Task: estimate the GGA-PBEsol result for Hf2CuRh in P4/mmm (remark: without LO-TO splitting).
Answer: maximum zone-center phonon frequency (no LO-TO splitting) 161 1/cm

Q: What does GGA-PBEsol give for Ti2CuB2 in Cmmm (remark: without LO-TO splitting)?
A: The maximum zone-center phonon frequency (no LO-TO splitting) is 859 1/cm.